Computed values

formula & symmetry & method & remark & formation enthalpy [eV/atom] \\
\hline
GdLaRh2Hg4 & Cmcm & PBE+U & - & -0.39 \\
CsSrFe4As4 & C2/m & PBE & doubtful: it includes the strain energy of another functional's geometry & -0.35 \\
Nb5O12 & C2 & PBE & - & -2.54 \\
TlPI4 & Cmmm & PBE & doubtful: it includes the strain energy of another functional's geometry & -0.27 \\